Crystal & Space group & System & Theory & Remark & Result \\
\hline
the gas-phase dissociative ionization e⁻ + CuClBr → CuCl⁺ + Br + 2 e⁻ & - & - & PBE0-D3(BJ)//ωB97X-D3(BJ) & not checked against measurements & thermodynamic energy threshold E_thr at 0 K 12.28 eV \\
Si & - & substitutional hafnium, neutral, Hf relaxed off-center, defect concentration 1 × 10²⁰ cm⁻³ & HSE06 (partly with r²SCAN force constants) + T-matrix and Boltzmann transport & the same calculation in r2SCAN missed its lab check; from a small supercell, whose images affect the defect strongly & 200 K lattice thermal conductivity 57.4 W m⁻¹ K⁻¹; 400 K lattice thermal conductivity 37.4 W m⁻¹ K⁻¹; 600 K lattice thermal conductivity 28.9 W m⁻¹ K⁻¹ \\
In cluster with 5 atoms on Ta(110) & - & most stable structure located, not reacted with the substrate & RPBE & the same calculation in r2SCAN+rVV10 missed its lab check & binding energy per atom relative to isolated adatoms (positive = bound) 0.16 eV; adatom detachment energy (one atom, final state an isolated adatom) 0.28 eV; E_b/n relative to isolated gas-phase atoms (positive = bound) 2.57 eV; energy cost of dividing into two surface-bound clusters with 3 and 2 atoms 0.33 eV \\
TiN (100), bare & - & reaction Ru(EtCp)2 → C14H17Ru* + H* (by C-H scission, on the surface's metal atoms; Ru(EtCp)2 = bis(ethylcyclopentadienyl)ruthenium) at a full inhibitor layer of 3-hexyne (bound by hexyne → C6H9* + ½ H2; 2.8 per nm²), less one molecule per cell,, 1.78 nm² supercell, gas pressure 10 Pa & transition-state theory on optB88-vdW//r²SCAN+rVV10 & not checked against measurements; its electronic state is in doubt; with estimated vibrations & Arrhenius activation energy of the reaction from the adsorbed state at 250 °C 1.70 eV; decadic logarithm of the rate coefficient in s⁻¹ for reaction out of the adsorbed state at 250 °C -2.9; log10 k_r (reverse reaction, k_r in s⁻¹) at 250 °C 6.5; log10 γ (γ = reaction probability per collision) at 250 °C -10.4 \\
low quartz (SiO2) & - & tin atom occupying a silicon lattice site adjacent to fluorine at an interstitial site, charge 0, spin 1/2, about C1 symmetry, nucleus: O with 1 Si at 1.68 Å and 1 Sn at 2.07 Å, with the most spin & HSE06 & HSE06, which gave the structure, may spread the hole too far & ¹⁷O Fermi contact term -48.9 MHz; uniaxial hyperfine constant b of the oxygen-17 nucleus (A∥ = a + 2b) -115 MHz; C_Q(¹⁷O) -10.4 MHz; asymmetry parameter η 0.72; Voronoi spin population of the atom 0.713 electrons; net s-electron spin within the atom's projector augmented-wave sphere 0.011 electrons \\
gaseous SiBr3 & - & name: tribromosilyl radical & B2GP-PLYP-D3(BJ)//ωB97X-D3(BJ) & not checked against measurements & vertical ionization energy 8.64 eV; EA (vertical) 2.08 eV; EA_ad 3.04 eV; vertical detachment energy of the anion 3.75 eV \\
cubic Rh & No. 225 & free-standing 1.06 nm diameter [111] nanowire, periodic cell containing 42 atoms & r2SCAN & magnetic here, unlike the bulk, perhaps spuriously & mean relative bond-length change Δd/d_0 on relaxing the ideal bulk-truncated structure -1.4 %; largest center-to-center distance between atoms across the nanowire 9.4 Å \\
clean Si(001)-2×1, with its top layer of Ge & - & reaction SiH4(g) → SiH3* + H* (dissociative adsorption) at the two atoms of one dimer (bare Ge and bare Ge), 2.36 nm² cell & transition-state theory on HSE06-D3(BJ)//r²SCAN+rVV10 & r2SCAN+rVV10 missed its lab check on barriers & log10 of the rate in s⁻¹ per unoccupied site for gas-phase reactant at 1 Torr crossing the barrier at 400 °C 1.5; log10 of the rate in s⁻¹ per unoccupied site for gas-phase reactant at 1 Torr crossing the barrier at 600 °C 1.9; log10 of the rate in s⁻¹ per unoccupied site for gas-phase reactant at 1 Torr crossing the barrier at 800 °C 2.3; log10 of the rate in s⁻¹ per unoccupied site for gas-phase reactant at 1 Torr crossing the barrier at 1000 °C 2.5; log10 k_ads→TS (k in s⁻¹) at 400 °C 7.6; log10 k_ads→TS (k in s⁻¹) at 600 °C 8.6 \\